{"compound": "Ti₂AlC", "space_group": "P6₃/mmc, No. 194", "system": "Ru_C defect", "method": "RPBE on r²SCAN geometries", "remark": "not checked against measurements", "Ru impurity formation energy, referenced to bulk Ru and diamond [eV]": 5.49}
{"compound": "an extra Ge atom in amorphous Ti42C17N41", "system": "relaxed from the largest voids, mean over sites", "method": "DFT (r2SCAN)", "remark": "a learned potential made the glass", "Ge Bader charge in the transition state for the lowest-barrier migration hop [e]": 0.53, "volume of the Bader basin of Ge at the easiest hop's saddle [Å³]": 17.3, "magnetic moment of Ge at the saddle point of the lowest-barrier hop [μB]": 0.0, "minimum Ge–neighbour separation at the saddle point of the most facile hop [angstrom]": 1.89}
{"compound": "unmodified (001) face of monoclinic-phase HfO₂", "system": "etch step PF3(g) → F (on 2 Hf) + PF2 (on 1 Hf and 1 O) (PF3 breaking its P-F bond), 1.06 nm² cell", "method": "rev-vdW-DF2//r²SCAN+rVV10", "remark": "not checked against measurements; the surface is metastable, as it has a lower form", "intrinsic activation energy (relative to the adsorbed reactant) [eV]": 0.07, "transition-state energy relative to the separated reactants [eV]": -0.59, "backward reaction barrier [eV]": 2.19, "maximum energy climb along the reaction path, from any state to a later one [eV]": 0.07}
{"compound": "gaseous RuCl2(OH)", "system": "name: dichloro(hydroxo)ruthenium", "method": "binary-encounter-Bethe (BEB) theory on Hartree-Fock orbitals with an ωB97M-V threshold", "remark": "not checked against measurements; Hartree-Fock's electronic state may differ from DFT's; a ground state's spin is unsure", "total electron-impact ionization cross section at 70 eV [Å²]": 11.8, "total electron-impact ionization cross section at 100 eV [Å²]": 11.7, "total electron-impact ionization cross section at 200 eV [Å²]": 9.53, "total electron-impact ionization cross section at 500 eV [Å²]": 5.73, "total electron-impact ionization cross section at 1000 eV [Å²]": 3.51}
{"compound": "gas-phase reaction NH3 + Si(OCH3)(OSiH3)3 → Si(OH)(OSiH3)3 + CH3NH2", "system": "second reactant: a molecular model of a methoxy group; surface modeled: silica", "method": "ωB97X-D3(BJ)", "reacting H-N bond length in reactant 1 [angstrom]": 1.01, "Mayer bond order (MBO) of the reactive H–N bond in the first reactant": 1.00, "d(C–O) of the reacting bond in the second reactant [angstrom]": 1.42, "Mayer bond order of the reacting C-O bond in the second reactant": 0.87, "C Hirshfeld charge (reactant 2) [e]": -0.02}
{"compound": "Si0.5Ge0.5(100), with OH on each dimer's Si and H on its Ge, on alternate sides of the row", "system": "etch step (*Ge)(*GeH)(*Si)Si(OH) + HF(g) → (*Ge)(*GeH)SiF(OH) + *SiH (HF breaking the Si-Si back bond), at the Si that starts bonded to O at 1.66, Si at 2.36, Ge at 2.40 and Ge at 2.47 Å, whose 2.36 Å bond breaks, 1.22 nm² cell", "method": "rev-vdW-DF2//r²SCAN+rVV10", "remark": "r2SCAN+rVV10 missed its lab check on barriers; one random arrangement of the alloy", "energy barrier from the adsorbed reactants to the transition state [eV]": 1.66, "transition-state energy relative to the separated reactants [eV]": 0.97, "ΔE‡_rev [eV]": 1.88}
{"compound": "gas-phase ligand exchange between GeCl₄ and SiH₂I₂ to form GeCl₃I and SiH₂ClI", "method": "ωB97M-V//ωB97X-D3(BJ)", "remark": "not checked against measurements", "singlet TS enthalpy relative to isolated reactants (T = 298 K) [kJ/mol]": 147.2}
{"compound": "α-quartz silicon(IV) oxide", "system": "(C_Si + Naᵢ) complex, charge +1, C1 symmetry, local vibrational mode: the 5th highest of 5, in a phonon gap", "method": "DFT (r2SCAN)", "remark": "may lie within the host's longitudinal optical band", "squared amplitude of the normalized mass-weighted eigenvector on a nearby Si atom (smaller value of 2 such atoms)": 0.10, "kinetic energy distribution (KED) fraction for one oxygen atom in the vicinity of the defect": 0.02}
{"compound": "amorphous multicomponent oxide with In, Ga and Zn cations in a mole ratio of 2:1:2", "system": "O atom (bonded to 3 In; 3.89 Å from the defect) at an O vacancy holding one H (charge -1; as H on metal; the missing O was bonded to 1 In, 1 Ga and 2 Zn; nearest metals Ga at 1.5 Å, In at 1.9 Å, Zn at 2.2 Å, In at 3.0 Å and In at 3.6 Å)", "method": "HSE06 on r²SCAN geometries", "remark": "such values missed their lab check; a learned potential made the glass; metals trap two of the electrons, and in HSE06 such forms are almost never as stable as charge +1", "¹⁷O NMR quadrupolar coupling parameter C_Q [MHz]": 5.10}
{"compound": "TiSi₂ (titanium disilicide)", "space_group": "Cmcm, No. 63", "system": "one O atom captured by the Si monovacancy, the lowest of the inequivalent Si sites", "method": "RPBE on rescaled r²SCAN geometries", "remark": "not checked against measurements", "log₁₀ c_v for 50% O trapping at 100 °C (c_v in vacancies per host atom)": -17.2, "log₁₀ c_v for 50% O trapping at 400 °C (c_v in vacancies per host atom)": -9.9, "log₁₀ c_v for 50% O trapping at 800 °C (c_v in vacancies per host atom)": -6.5}
{"compound": "nitrogen substituting for oxygen in amorphous InGaZnO₄ generated with a cooling rate of 270 K/ps", "system": "at an O site originally bonded to Ga at 1.89 Å, Zn at 2.04 Å, Zn at 2.04 Å, Zn at 2.10 Å, Fermi level at the conduction band minimum, against ½N2 and ½O2", "method": "HSE06 (relaxed in HSE06)", "remark": "a learned potential made the glass; not checked against measurements, and a related check on crystals missed; one site in one model; may include the glass's own relaxation", "formation energy in charge state +1 [eV]": 5.41, "formation energy in charge state 0 [eV]": 4.93, "formation energy in charge state -1 [eV]": 4.01}
{"compound": "aqueous conversion of [Hf(HO2)2(O2)(OH)2]²⁻ (distorted pentagonal bipyramidal, singlet, ligand bound by 4 O and 1 OH, protonated at O and coordinated O) to [Hf(HO2)(O2)2(OH)]²⁻ (pentagonal bipyramidal, singlet, ligand bound by 5 O and 1 OH, protonated at coordinated O)", "system": "balanced by liquid water; ligand, in any protonation state: peroxide", "method": "PBE0-D3(BJ)/SMD//B3LYP-D4 with no outer waters", "remark": "not checked against measurements", "standard Gibbs energy difference (products − reactants) at 25 °C [kJ/mol]": -3.9}